First-principles data

r2SCAN on HSE06 geometries predicts that the O(C)–Mg(Si) center in 4H-silicon carbide (4H, charge state +1, S = 1/2, hexagonal C and quasi-cubic Si sites, approximately C1 symmetry) has a total spin population on the C atoms of 0.92 electrons, a total spin population on the Mg atoms of 0.05 electrons, a total spin population on the O atoms of 0.00 electrons and a total spin population on the Si atoms of 0.03 electrons.